Computed values

KNa2BiO4 [P2/c], (10-1) surface plane, against: water / band alignment in G0W0 (on r2SCAN's bands) / ionization energy (G0W0) 6.39 eV / E_vac − E_CBM (G_0W_0) 2.88 eV / G0W0 driving force for photocatalytic hydrogen evolution at pH 7 1.14 eV / depth of the G₀W₀ valence band maximum below the water oxidation level at pH 7 1.13 eV / limiting overpotential available for splitting neutral water at the most stable facet from one-shot GW 1.13 eV
La16Ga8AsN23 [P2], (10-1) surface plane / band alignment in G0W0 (on r2SCAN's bands) (remark: from the mean of two faces 0.4 eV apart) / ionization energy (G0W0) 4.26 eV / G0W0 electron affinity of the most stable surface 2.18 eV
Ga2AlF7 [Cmcm], (010) surface plane / band alignment in G0W0 (on r2SCAN's bands) / ionization energy (G0W0) 8.19 eV / E_vac − E_CBM (G_0W_0) 1.26 eV
n = 2 Ruddlesden–Popper Sr3Ti2O7, (001) surface plane / G₀W₀@r2SCAN, with the vacuum from r2SCAN / ionization energy (G0W0) 4.87 eV / E_vac − E_CBM (G_0W_0) 1.03 eV
cubic PTO [Pm-3m], (100) surface plane / band alignment in G0W0 (on r2SCAN's bands) (remark: the crystal distorts in a learned potential) / ionization energy (G0W0) 6.12 eV; vs measured: PbTiO3 (P4mm): ionisation energy 6.9 eV (valence band maximum relative to vacuum)
CsMgAs [P4/nmm], (001) surface plane / band alignment in G0W0 (on r2SCAN's bands) / ionization energy (G0W0) 2.33 eV / G0W0 electron affinity of the most stable surface 0.01 eV
CaHg3Cd3O6(OH)Cl [C2/m], (001) surface plane / band alignment in G0W0 (on r2SCAN's bands) / ionization energy (G0W0) 9.85 eV / G0W0 electron affinity of the most stable surface 7.36 eV
magnesium tetraboride [Pnma], (210) surface plane / band alignment in G0W0 (on r2SCAN's bands) (remark: about 1.6 eV less on a face of like energy) / ionization energy (G0W0) 4.31 eV / E_vac − E_CBM (G_0W_0) 3.52 eV